First-principles data

Ni4PdPt2 [C2/m], FM
functional: BEEF-vdW
remark: doubtful: it includes the strain energy of another functional's geometry
formation enthalpy: 0.01 eV atom⁻¹